First-principles data

Q: What does M05-2X give for ordered Mg0.5Cd0.5Te [P-3m1] (1 + 1 superlattice)?
A: The calculated energy gap is 3.06 eV.

Q: What does DD-RSH-CAM give for CaSnO3 [Cmcm]?
A: The calculated energy gap is 5.87 eV.
Experiment gives CaSnO3 (perovskite, Pnma) an optical gap of 4.44 eV.